| Crystal | System | Functional | Remark | (+1/0) charge transition level above the Si VBM [eV] | (0/-1) charge transition level above the Si VBM [eV] |
|---|---|---|---|---|---|
| a regular Si-Si bond with added H near the interface of SiO2 on Si(001) (model 2) | 1.9 Å into the Si from interface 1 | DFT-HSE06 | one site in one model; the passivant doesn't stay bonded at the defect; the defect moves or rebonds away from this site; includes a wider rearrangement of the stack; this method missed its lab check | 0.67 | 0.96 |